Within WC, C14 ScFe₂ (P6₃/mmc) (spin-restricted) is found to have a density of states within about 0.4 eV of the Fermi level of 1.501 states/eV per atom.